PbH3BCl5NSi (space group P21/m) | HSE06+D3(BJ) | computed min. direct gap 5.904 eV | direction-averaged hole mass m_h (harmonic mean) 3.072 m_0
YGeTaO6 (space group P42nm), on the lattice of ScGeTaO6 | HSE06 | computed min. direct gap 4.445 eV
CS2 (space group R-3c), at 1 GPa | HSE06+D3 | computed min. direct gap 3.895 eV | median energy of optical excitations 5.300 eV
selenium(VI) oxide (space group P-421c), at 2 GPa | GW (G0W0 from r2SCAN) | computed min. direct gap 5.292 eV
aluminum orthoniobate (space group P21212), -0.5% biaxial strain in the (100) plane | optPBE-vdW | computed min. direct gap 2.560 eV
SnBaS3 (space group Cmcm) | HSE12+SOC | computed min. direct gap 1.227 eV | direction-averaged hole mass m_h (harmonic mean) 0.638 m_0
C28H22O2S4 (space group P21/c), at 1 GPa | DD-r2SCANH | computed min. direct gap 2.181 eV
Hf2Te3SeCl4 (space group Cm) | HSEsol | computed min. direct gap 1.253 eV